Simulation summary

With RPBE ΔSCF on r2SCAN+rVV10 geometries, we obtain for a Ti atom (bonded to 4 I, and to 4 Ir of the surface) of intact adsorbed TiI4 on bare Ir(111) (coverage 0.98 per nm²) (remark: not checked against measurements; partly dissociated, with a bond stretched by over 18%; at best metastable, as a reacted form is lower; less sure for a transition metal in a compound) a core-level Ti 2p3/2 binding-energy shift (relative to Ti bonded to 4 I in gaseous titanium tetraiodide, after adding the adsorbate-free surface's work function) of -2.95 eV.